Simulation summary

4H-carborundum, C-site Cl adjacent to Si-site vanadium, 4H polytype, charge -1, spin 3/2, on the hexagonal site of C and the hexagonal site of Si, about Cs symmetry, nucleus: Cl with 2 Si at 2.19 to 2.20 Å and 1 V at 2.34 Å, part of the defect, 2.34 Å from the atom with the most spin | HSE (remark: the isotropic part lacks core polarization; in a test radical the isotropic part was over 25% off the all-electron value) | Fermi contact term for ³⁵Cl 6.57 MHz | anisotropic ³⁵Cl hyperfine parameter b (A∥ = a + 2b) 0.55 MHz